a-InGaZnO (In:Ga:Zn = 3:2:1) with one O atom replaced by N, at an O site originally bonded to Ga at 1.88 Å, Zn at 2.15 Å, In at 2.17 Å, Ga at 2.25 Å
functional: r2SCAN meta-GGA
remark: a learned potential made the glass; not checked against measurements, and a related check on crystals missed; the RPA puts such levels lower in energy; one site in one model
transition level below conduction band (+1/-1): 1.05 eV

a shorted capacitor of polar (Pca21) Hf0.5Zr0.5O2 (001) between Ti-ended TiN(111) electrodes, 8 cation planes thick, ordered alloy, rock-salt TiN strained to fit the film, abrupt single-domain model, polarization counted from cubic fluorite, with 1 O removed for each outermost cation at its top interface, polarized away from the top interface
functional: TASK on r2SCAN+rVV10 geometries
remark: not checked against measurements; the film became distorted at an interface
out-of-plane electric field in the film (negative if it opposes the polarization): -4.0 MV/cm

Ru(0001)-p(2×2)-O (θ = 1/4, hcp sites), surface Ru atom (bonded to H, O and 9 Ru, and to B of the adsorbate; 1.0 Å below the adsorbate-free surface's top heavy atom) beside intact adsorbed BH3, adsorbed at an areal density of 0.99/nm²
functional: r2SCAN+rVV10
remark: at best metastable, as a reacted form is lower
bond length Ru-H: 1.71 Å
bond length Ru-O: 2.06 Å
shortest bond length Ru-Ru: 2.59 Å
longest bond length Ru-Ru: 2.87 Å
bond length Ru-B (to the adsorbate): 2.22 Å

Al atom added to borophosphosilicate glass (3 B : 2 P : 14 Si), +2 charge state, Fermi level at the middle of the gap, averaged over supercells using the most stable site in each
functional: HSE06 on r2SCAN geometries
remark: not checked against measurements; the glass is a bond-switching model; charge or spin leaves the guest in some cells
solution energy (against a free Al atom): -2.86 eV

the reaction CH3O* → CH3* + O* on Sc/Si-terminated ScSi(010) (axes c < a < b)
functional: harmonic transition-state theory on optB88-vdW//rev-vdW-DF2
remark: the same calculation in rev-vdW-DF2 missed its lab check on barriers
log10 of the forward rate constant in s⁻¹ (200 °C): -2.5
log10 of the forward rate constant in s⁻¹ (300 °C): 0.3
log10 of the forward rate constant in s⁻¹ (400 °C): 2.3

TiHBr3 adsorbed on Al-terminated γ-TiAl(110)
functional: optB88-vdW//rev-vdW-DF2
remark: the same calculation in rev-vdW-DF2 missed its lab check
formation energy (against Ti(s), HBr(g) and H2(g)): -6.33 eV

second activated complex formed as H₃PO₄ breaks the Si–N bond of Si(NH₂)₂F–NHSiH₃ (a cluster mimicking silicon nitride) in aqueous medium, 1 further explicit water, etchant at 1 mol/L, associative path; at this point: 2 H transfers
functional: ωB97M-V/SMD//B3LYP-D4
Si-N Wiberg bond order (bond to the leaving group): 0.81
intrinsic atomic orbital charge on the central Si: 1.83 e
intrinsic atomic orbital charge on the leaving N: -1.18 e

hydroxylated MgO(111) with 13.1 bridging OH/nm², plus 8.7 adsorbed HF/nm², removal of one surface atom as MgF2(g), in-plane supercell area: 0.92 nm2
functional: rev-vdW-DF2//r2SCAN+rVV10
remark: not checked against measurements; a rebuilt layer, which a real surface needn't reach; an upper bound
removal energy (at the easiest site found, with any ligands taken from the surface): 6.59 eV

OH-terminated amorphous HfO₂ (6.7 OH nm⁻²), surface Hf atom (bonded to 7 O, and to F of the adsorbate; 4.4 Å below the adsorbate-free surface's top heavy atom; one of 2 alike) beside reacted ClF3 (split into ClF (with no bond to the surface) and 2 × F (on Hf)), adsorbed at an areal density of 0.84/nm²
functional: r2SCAN ΔSCF on r2SCAN+rVV10 geometries
remark: its lab check passed, but had no case like this; one small patch, and a learned potential made the glass; its calibration, in a metal, may not carry over; other products may be lower; less sure for a transition metal in a compound
core-level Hf 4f7/2 binding energy (from the vacuum level of the adsorbate-free surface, calibrated to one measured line): 20.64 eV

bare Cu(111) vs. monoclinic ZrO₂(1̄11) hydroxylated to 4.5 nm⁻² bridging OH, initial uptake of (cyclopentadienyl)tris(dimethylamido)hafnium with no inhibitor, precursor gas at 10 Pa
functional: transition-state theory on rev-vdW-DF2//r2SCAN+rVV10 (no better than guessing on published processes)
remark: this method missed its lab check on sticking probabilities; first steps on ideal surfaces, not a film's selectivity; this approach missed its lab check on selectivity; uptake on Cu(111) may be too high
log10 of the uptake rate on Cu(111) over that on ZrO2 (150 °C): -0.9
log10 of the uptake rate on Cu(111) over that on ZrO2 (250 °C): -0.2
log10 of the uptake rate on Cu(111) over that on ZrO2 (350 °C): 0.4

O-adsorbed Al(100) (θ = 9.4 O/nm², initially adsorbate-free surface), removal of one surface atom as AlO(g), in-plane supercell area: 1.27 nm2
functional: r2SCAN+rVV10
remark: not checked against measurements; a rebuilt layer, which a real surface needn't reach; an upper bound
removal energy (at the easiest site found, with any ligands taken from the surface): 7.11 eV

alpha-Al₂O₃ in R3̄c, Zn_Al defect, defect charge of -1
functional: r2SCAN + T-matrix
remark: not checked against measurements; the defect's scattering is probably a little low; a weak resonance can come from the cell's size
resonant phonon-scattering frequency: 4.5 THz